TlAg2YBr6 (R3) by r2SCAN+rVV10 → formation energy per atom -1.19 eV atom⁻¹
FeRuPtGa (F-43m) by r²SCAN → formation energy per atom -0.39 eV atom⁻¹
VNi9Cu2 (P4/mmm) by r²SCAN → formation energy per atom -0.04 eV atom⁻¹
Ba2SrTeO6 (Fm-3m) by r²SCAN → formation energy per atom -2.55 eV atom⁻¹
Y4Co7Si6 (Im-3m) by r²SCAN → formation energy per atom -0.56 eV atom⁻¹
YNi2Cu (R-3m) by r²SCAN → formation energy per atom -0.23 eV atom⁻¹
Zr4SnN3 (P63/mmc) by r²SCAN → formation energy per atom -1.58 eV atom⁻¹
Y2ZrCu (P4/mmm) by r²SCAN → formation energy per atom -0.02 eV atom⁻¹
MnCu4Au3 (Pmma) by r²SCAN → formation energy per atom -0.07 eV atom⁻¹
MgAg2Au2Ga (Pmc2_1) by r²SCAN → formation energy per atom -0.24 eV atom⁻¹
Sr3Mg2Al9 (Immm) by r²SCAN → formation energy per atom -0.21 eV atom⁻¹
Ti2CoPdCu2Al2 (P-4m2) by r²SCAN → formation energy per atom -0.50 eV atom⁻¹
YPTeS3 (P-1) by r2SCAN+rVV10 → formation energy per atom -1.04 eV atom⁻¹
Pd5Au6Bi (Immm) by r²SCAN → formation energy per atom -0.10 eV atom⁻¹
CuWO4 (P-1) by r2SCAN+U → formation energy per atom -1.70 eV atom⁻¹; vs experiment: formation enthalpy -1105 kJ/mol, or -1.9088 eV/atom (298 K)
PrAl3Br12 (P3121) by r2SCAN+rVV10 → formation energy per atom -1.47 eV atom⁻¹
NiGe (P4/nmm) by r²SCAN → formation energy per atom -0.14 eV atom⁻¹
CaPdP (P-6m2) by r²SCAN → formation energy per atom -1.12 eV atom⁻¹
BaPdZn6 (P4/mmm) by r²SCAN → formation energy per atom -0.22 eV atom⁻¹
SrP4 (P21/c) by r2SCAN+rVV10 → formation energy per atom -0.57 eV atom⁻¹
K2AgPbCl5 (Cmc2_1) by r2SCAN+rVV10 → formation energy per atom -1.65 eV atom⁻¹
Ba3AgIn2 (Cmmm) by r²SCAN → formation energy per atom -0.44 eV atom⁻¹
Ac2CuOsO8 (P-1) by r²SCAN → formation energy per atom -2.11 eV atom⁻¹
AcPaHfS6 (P-31c) by r2SCAN+rVV10 → formation energy per atom -1.97 eV atom⁻¹